Y5InSe4 in I4/m by r²SCAN+rVV10 -> intraband plasma frequency for a-axis polarisation 3.40 eV, plasma frequency for light polarized along b 3.40 eV, plasma frequency along the c axis 4.05 eV, largest plasma energy ħω_p along any direction 4.05 eV